{"compound": "VOCl", "system": "S-on-Cl substitution in a sheet, doped with 12.5% sulfur", "method": "DFT (PBEsol)", "density of states within about 0.4 eV of the Fermi energy [states/eV per atom]": 0.703, "spin polarisation in the vicinity of the Fermi level [%]": 92.51, "total magnetization of the cell [μB]": 15, "largest local spin magnetic moment μ_spin [μB]": 1.861}
{"compound": "TiWAl6", "space_group": "C2/m", "system": "neutral Al vacancy (next to 8 Al, 3 Ti and 1 W), 24-atom cell", "method": "SCAN", "density of states within about 0.4 eV of the Fermi energy [states/eV per atom]": 0.375}
{"compound": "hexagonal MoN", "space_group": "P63/mmc", "method": "rVV10", "density of states within about 0.4 eV of the Fermi energy [states/eV per atom]": 0.392}
{"compound": "monoclinic SnGe", "space_group": "P21/m", "system": "neutral Sn self-interstitial, 24-atom simulation cell", "method": "DFT (r2SCAN)", "density of states within about 0.4 eV of the Fermi energy [states/eV per atom]": 0.208}
{"compound": "trigonal SnP", "space_group": "P-3m1", "system": "Pb-on-Sn substitution, 1/18 substitution", "method": "PBE+D3(BJ)", "density of states within about 0.4 eV of the Fermi energy [states/eV per atom]": 0.200}
{"compound": "orthorhombic Nb2CN", "space_group": "Pmmn", "system": "neutral C self-interstitial, 32-atom simulation cell", "method": "DFT (r2SCAN)", "density of states within about 0.4 eV of the Fermi energy [states/eV per atom]": 0.367}
{"compound": "ε-Ag3Sn", "system": "Cd-on-Ag substitution (site 2 of 2), 1/24 substitution", "method": "WC", "density of states within about 0.4 eV of the Fermi energy [states/eV per atom]": 0.284}
{"compound": "NbWS4", "space_group": "P-6m2", "system": "Ta substituting for W, 1 in 4", "method": "r²SCAN+rVV10", "remark": "doubtful", "density of states within about 0.4 eV of the Fermi energy [states/eV per atom]": 0.449}